First-principles data

wurtzite AlN in P63mc, Ge on Al's site next to a vacancy of N, net spin 0 μB at charge -2 and 1 μB at charge -3 by HISS (remark: such values missed their lab check) → emission linewidth at 0 K for hole capture by the -3 charge state 0.44 eV